Simulation summary

bare β-Si₃N₄ (0001) surface, surface Si atom (bonded to H and 3 N; 0.2 Å below the adsorbate-free surface's top heavy atom; one of 2 alike) beside reacted GeH4 (split into GeH3 (on N and Si) and H (on Si)), coverage 0.67 per nm² by r2SCAN ΔSCF on r2SCAN+rVV10 geometries (remark: its lab check passed, but had no case like this; the surface is metastable, as it has a lower form; other products may be lower) -> Si 2p3/2 binding energy (referenced to the vacuum level of the adsorbate-free surface, calibrated to one measured line) 107.15 eV, ΔE_B(Si 2p3/2) relative to the substrate line 0.34 eV, initial-state contribution to the substrate-referenced silicon 2p3/2 binding-energy shift 0.21 eV, final-state term of ΔE_B(Si 2p3/2) relative to the substrate peak 0.13 eV